We ran DFT-r2SCAN on trigonal La2Au7Zn12 (No. 147) and found that its mean Bader basin volume (La) is 22.3 Å³, its mean Bader basin volume (Au) is 24.6 Å³ and its mean Bader basin volume (Zn) is 14.4 Å³.
When tetragonal Zr2MoAl (No. 123) is calculated with DFT-r2SCAN, the electrons per atom (filled shells, Zr 4d) is 3.1, the band centre from the Fermi level (filled shells, Zr 4d) is -1.72 eV, the electrons per atom (filled shells, Mo 4d) is 5.4, the band centre from the Fermi level (filled shells, Mo 4d) is -1.49 eV, the electrons per atom (filled shells, Al 3p) is 2.3 and the band centre from the Fermi level (filled shells, Al 3p) is -2.20 eV.
Experiment gives Gd2Mo3O12 (phase not stated) a refractive index of 1.848 (single crystal, at 633 nm, in the basal plane, mm2 phase) and a refractive index of 1.901 (single crystal, at 633 nm, along c, mm2 phase). We ran r2SCAN shifted to the HSE06 gap on tetragonal Gd2Mo3O12 and found that its refractive index at 589 nm (across c) is 1.95 and its refractive index at 589 nm (along c) is 1.98.
When Ga2AtBr (C2/m) is calculated with r2SCAN+rVV10, the electron mass within layers is 0.34 m_e, the electron density of states mass is 0.46 m_e, the effective density of conduction states at 300 K is 7.7e+18 per cm³, the distance to the next conduction band is 0.17 eV, the hole mass is 0.24 m_e and the hole mass within layers is 0.16 m_e.
We ran r2SCAN+rVV10 on orthorhombic Cs3Sr2Br4Cl3 (No. 44) and found that its energy above hull is 45 meV/atom, its cohesive energy is 3.74 eV/atom and its density is 3.45 g/cm³.
When monoclinic C6H14CuN2O6 (No. 4) is calculated with r2SCAN+rVV10, the mean Bader basin volume (N) is 12.3 Å³, the mean Bader basin volume (H) is 4.3 Å³, the mean Bader basin volume (Cu) is 11.3 Å³, the mean Bader basin volume (C) is 6.6 Å³ and the mean Bader basin volume (O) is 16.3 Å³.
When monoclinic LiUI4Br2 (No. 12) is calculated with r2SCAN+rVV10, the electrons per atom (filled shells, U 6d) is 2.7, the electrons per atom (filled shells, U 5f) is 2.9, the band centre from the valence band top (filled shells, U 5f) is -0.75 eV, the electrons per atom (filled shells, I 5p) is 5.1, the band centre from the valence band top (filled shells, I 5p) is -1.29 eV and the electrons per atom (filled shells, Br 4p) is 5.2.
We ran GW (G0W0@r2SCAN) on Sr4Zn3F14 (P-62m) and found that its computed least direct gap is 9.47 eV, its quasiparticle weight at valence top is 0.81, its quasiparticle weight at conduction bottom is 0.88, its computed band gap with spin-orbit coupling is 9.40 eV and its computed least direct gap with spin-orbit coupling is 9.45 eV.
We ran DFT-r2SCAN on monoclinic Ag3InF6 (No. 14) and found that its electron density of states mass is 0.45 m_e, its effective density of conduction states at 300 K is 7.6e+18 per cm³, its distance to the next conduction band is 2.75 eV, its hole mass is 14 m_e, its hole density of states mass is 12 m_e and its effective density of valence states at 300 K is 1e+21 per cm³.
When cubic Y2AgGa (No. 225) is calculated with DFT-r2SCAN, the unscreened plasma energy of free electrons is 3.09 eV, the lowest plasmon is 5.13 eV, the plasmonic quality −ε1/ε2 at 633 nm is 0.10, the sunlight absorbed by an opaque piece is 47 %, the daylight through a 10 nm film is 30 % and the mean interband ε2 from 800 to 2500 nm is 29.
We ran r2SCAN+rVV10 on hexagonal K3TeS2 (No. 189) and found that its nearest neighbours (S–S) is 2.15 Å, its nearest neighbours (Te–Te) is 2.77 Å and its nearest neighbours (K–S) is 3.10 Å.
We ran DFT-r2SCAN on Sc4FeIr (C2/c) and found that its electrons per atom (filled shells, Sc 3d) is 1.9, its band centre from the Fermi level (filled shells, Sc 3d) is -1.80 eV, its electrons per atom (filled shells, Fe 3d) is 6.9, its band centre from the Fermi level (filled shells, Fe 3d) is -2.12 eV, its electrons per atom (filled shells, Ir 5d) is 8.2 and its band centre from the Fermi level (filled shells, Ir 5d) is -2.98 eV.